Calculated properties

| Formula | Space group | Case | Theory | Remark | Result |
|---|---|---|---|---|---|
| orthorhombic Ca2Y2AgAuTe6 | Amm2 | - | PET-MAD-S 1.6 (machine-learned potential) | - | average volume per atom 29.5 Å³ per atom |
| tetragonal beryllium zinc mercury sulfide (Be2ZnHgS4) | P-42m | +1% biaxial (001) strain at constant perpendicular cell length | hybrid DFT (HSE06) | - | lowest q = 0 optical phonon frequency ν_opt (minus sign if imaginary) 68.41 cm-1 |
| monoclinic strontium magnesium tin nitride (SrMg3SnN4) | Cm | +1.5% equibiaxial strain in (001) | hybrid DFT (HSE06) | - | calculated energy gap 2.13 eV |
| monoclinic indium aluminum gallium sulfide (In2AlGaS4) | C2 | - | WC | doubtful: it includes the strain energy of another functional's geometry | formation energy -0.67 eV/atom |
| orthorhombic gallium aluminum arsenide (Ga5Al3As8) | Amm2 | - | PET-OMAD-S (machine-learned potential) | - | average volume per atom 22.8 Å³ per atom |
| trigonal ZrTi2S2Se4 | P3m1 | - | HSE06+D3(BJ) | - | elastic modulus C44 22.35 GPa; polycrystalline Poisson's ratio ν (Hill average) 0.196 |
| monoclinic LiCa2La3Co3Cu3 | C2 | - | optB88-vdW | - | calculated energy gap 0.00 eV |
| rhombohedral magnesium hafnium phosphide (MgHfP2) | R-3m | - | DFT (r2SCAN) | - | theoretical density 5.866 g/cc; mean nearest-neighbor separation 2.643 Å; mean P–neighbor distance (6 nearest neighbors) 2.656 Å |
| Sc2Hf2O7 | C2/m | - | DFT (r2SCAN) | - | directionally averaged hole effective mass (harmonic mean) 1.974 m₀ |
| MgIn2Se4 | I-4 | - | vdW-DF3-opt2 | - | calculated smallest direct gap 1.176 eV |
| orthorhombic Ti5AlMo3Ni3 intermetallic | Cmm2 | - | HISS | - | average volume per atom 14.3 Å³ per atom |
| monoclinic Cu2SiTe3 | Cm | - | DFT-PBEsol | - | average volume per atom 25.4 Å³ per atom |
| K2NiF4-type Rb2CdCl4 | - | - | B3LYP | - | calculated smallest direct gap 5.227 eV |
| tetragonal Zr2TiAu intermetallic | P4/mmm | -0.8% equibiaxial strain in (100) | hybrid DFT (HSE06) | without LO-TO splitting | ω_max(Γ) 247 cm-1 |
| tetragonal LaCu2Au intermetallic | P4/mmm | lattice fixed to that of LaPd2Au | vdW-DF3-opt1 | - | average DOS within approximately ±0.2 eV of the Fermi level 0.583 states/eV per atom; Fermi-surface average of vF 4.915 10⁵ m/s |
| orthorhombic sodium lithium palladium oxide (NaLiPd3O4) | Imm2 | - | DFT (r2SCAN) | - | directionally averaged hole effective mass (harmonic mean) 0.693 m₀; maximum zone-centre vibrational frequency of the computational cell 595.0 cm-1 |